DFT results

PbNbP2O8 (C2/m), on the lattice of BaNbP2O8 by r2SCAN meta-GGA (remark: doubtful: a missing or small moment may come from starting with too little spin, or none) → density of states within about 0.4 eV of the Fermi level 0.302 states/eV per atom
hexagonal ZrTa2GaC2 (No. 186) by DFT (PBEsol) → density of states within about 0.4 eV of the Fermi level 0.304 states/eV per atom, shear modulus (Hill average) 134.5 GPa, Young's modulus (Hill average) 331.0 GPa, elastic constant C11 387.4 GPa, elastic constant C12 97.32 GPa, elastic constant C13 139.5 GPa
orthorhombic TaSi7C2Ge6 (No. 44) by DFT (PBEsol) → density of states within about 0.4 eV of the Fermi level 0.250 states/eV per atom
orthorhombic WBiO4 (No. 30) by r2SCAN meta-GGA → density of states within about 0.4 eV of the Fermi level 0.262 states/eV per atom
tetragonal Ca3LaFe4C4 (No. 107) by r2SCAN meta-GGA → density of states within about 0.4 eV of the Fermi level 0.712 states/eV per atom
Mg2CdSc6Zn3 (Cmmm) by HSE06 hybrid DFT → density of states within about 0.4 eV of the Fermi level 0.611 states/eV per atom
trigonal TaWNb2S8 (No. 156) by PBEsol+SOC → density of states within about 0.4 eV of the Fermi level 0.523 states/eV per atom
LuYBi2 (C2/m) by HSE06 hybrid DFT → density of states within about 0.4 eV of the Fermi level 0.105 states/eV per atom
AlB2-type MgB2 (No. 191) by WC → density of states within about 0.4 eV of the Fermi level 0.229 states/eV per atom
Y3GaSe2 (C2/m) by r2SCAN meta-GGA → density of states within about 0.4 eV of the Fermi level 0.244 states/eV per atom
Ti2TaMoNb2C6 (C2), -1.5% biaxial strain in the (001) plane by DFT (PBEsol) → density of states within about 0.4 eV of the Fermi level 0.335 states/eV per atom, energy relative to the unstrained cell 9.537 meV/atom, mean in-plane stress, positive in tension -9.897 GPa
trigonal WMo2O8 (No. 164), -1.5% biaxial strain parallel to (0001) by r2SCAN meta-GGA → density of states within about 0.4 eV of the Fermi level 0.257 states/eV per atom